{"compound": "tetragonal Co5NbSc4(110) slab", "space_group": "P4/mmm, no. 123", "system": "8.7 Å thick film", "method": "DFT (r2SCAN)", "computed band gap [eV]": 0.00}
{"compound": "Co2Ni2GeSi3", "space_group": "Fmm2", "method": "PET-OMat-S (machine-learned potential)", "remark": "doubtful: it relaxed to a cell whose proportions differ from the given one's by over 8%; without LO-TO splitting", "top optical phonon [cm-1]": 389}
{"compound": "Pt2Si3", "space_group": "P63/mmc", "system": "(10-10) surface, 13.5 Å film", "method": "DFT (LDA)", "density of states within about 0.2 eV of the Fermi level [states/eV per atom]": 0.418}
{"compound": "rhombohedral As4In4MgSe4Zn3", "space_group": "R3m, no. 160", "method": "PET-OMat-S (machine-learned potential)", "volume [Å³/atom]": 27.3}
{"compound": "Ba2CdP2", "space_group": "Cmc21", "system": "(100) surface, 8.9 Å film", "method": "GAM", "electron affinity [eV]": 2.69}
{"compound": "tetragonal Cu2O2ScSe2Y", "space_group": "P4mm, no. 99", "system": "neutral copper-on-selenium antisite defect (site 2 of 2), 32 atoms per supercell, pure elements as reference", "method": "r2SCAN+rVV10", "defect formation energy [eV]": 3.83}
{"compound": "Ru2PtAl3", "system": "(101) film, about 11 Å thick ({310} on the underlying cubic axes)", "method": "hybrid DFT (HSE06)", "computed band gap [eV]": 0.00}
{"compound": "Au3Ag2Bi3", "space_group": "P63/mcm", "system": "Zn substituting for Ag, 1 in 8", "method": "hybrid DFT (HSE06)", "substitution energy [eV]": -0.03}
{"compound": "KAs", "space_group": "P212121", "system": "(001) surface, 11.5 Å film", "method": "WC", "computed band gap [eV]": 1.00}
{"compound": "rhombohedral In2O6SnSr(11-20) slab", "space_group": "R-3, no. 148", "system": "11.1 Å thick film", "method": "DFT (LDA)", "computed band gap [eV]": 1.83}
{"compound": "orthorhombic BiCsSn", "space_group": "Cmc2_1, no. 36", "method": "DFT-PBEsol", "volume [Å³/atom]": 42.2}
{"compound": "tetragonal La3N6V2(101) slab", "space_group": "I4/mmm, no. 139", "system": "3.8 Å thick film", "method": "r2SCAN+SOC", "work function [eV]": 2.41}
{"compound": "2H-AlCuO2", "system": "aluminum-site ruthenium, 5.56% Ru doping", "method": "r2SCAN+rVV10", "net spin moment of the cell [μB]": 1, "largest spin moment on one atom [μB]": 0.686}
{"compound": "orthorhombic Ca2PbS6SrZn2", "space_group": "Amm2, no. 38", "method": "DFT (r2SCAN)", "remark": "doubtful: the cell and its end members may not have kept one structure", "energy of mixing from PbCaZnS3 and SrCaZnS3 in the Cmcm structure [meV/atom]": 0.320}
{"compound": "rhombohedral Ir4Ni(10-11) slab", "space_group": "R-3m, no. 166", "system": "9.3 Å thick film", "method": "DFT-PBEsol", "density of states within about 0.2 eV of the Fermi level [states/eV per atom]": 1.415}
{"compound": "monoclinic Ge4SiSn", "space_group": "Pm, no. 6", "system": "neutral silicon-on-tin antisite defect (next to 4 Ge), 24-site supercell", "method": "HSE03", "density of states within about 0.4 eV of the Fermi level [states/eV per atom]": 0.025}
{"compound": "Hf2PtSe4Te2", "system": "neutral platinum-on-selenium antisite defect (site 3 of 4) in a sheet, 27 atoms per supercell, pure elements as reference", "method": "DFT (LDA)", "remark": "doubtful: it includes the strain energy of another functional's geometry", "defect formation energy [eV]": 1.91}
{"compound": "Pd2SiGe5P4", "space_group": "P1", "method": "DFT (r2SCAN)", "energy of formation [eV/atom]": -0.19}
{"compound": "orthorhombic As2NiSrTa", "space_group": "F222, no. 22", "method": "MACE-MPA-0 (machine-learned potential)", "elastic constant C44 [GPa]": 13.89, "Poisson's ratio (Hill average)": 0.350, "longitudinal speed of sound in a polycrystal [km/s]": 3.724, "transverse speed of sound in a polycrystal [km/s]": 1.788, "elastic Debye temperature [K]": 215.8}
{"compound": "tetragonal CdCu2GeTe4", "space_group": "I-42m, no. 121", "system": "cadmium-site yttrium, 1/4 substitution", "method": "DFT (r2SCAN)", "remark": "doubtful", "net spin moment of the cell [μB]": 0.480, "largest spin moment on one atom [μB]": 0.059}
{"compound": "monoclinic Al2GaN3(100) slab", "space_group": "C2/m, no. 12", "system": "6.2 Å thick film", "method": "r2SCAN+D3(BJ)", "ionization energy [eV]": 4.79}
{"compound": "Ruddlesden-Popper Ba2O4Sn", "system": "oxygen-site arsenic (next to 1 Sn), 1/20 substitution", "method": "DFT-PBEsol", "net spin moment of the cell [μB]": 1, "largest spin moment on one atom [μB]": 0.410}
{"compound": "triclinic AgBa2HfLiS5", "space_group": "P-1, no. 2", "method": "PET-OMat-S+D3(BJ) (machine-learned potential)", "remark": "doubtful: the cell and its end members may not have kept one structure", "energy of mixing from Ba2Li2HfS5 and Ba2Ag2HfS5 in the C2/m structure [meV/atom]": 5.870}
{"compound": "Nb2Mn3Al", "space_group": "P63/mmc", "method": "PET-OMat-S (machine-learned potential)", "bulk modulus [GPa]": 176}